Simulation summary

[PET-MAD, on structures that it relaxed and DFT didn't] Li2Pt2In (R-3m), (0001) surface (remark: on (0001), C next to Pt, O to In and Li): dissociation barrier of adsorbed CO2 (MLIP, on MLIP-relaxed structures) = 1.00 eV, CO2 dissociation TS energy from a machine-learning potential on structures it optimized = -0.78 eV, CO2 dissociation final-state energy E_FS (adjacent fragments, ML potential energies and geometries) = -1.73 eV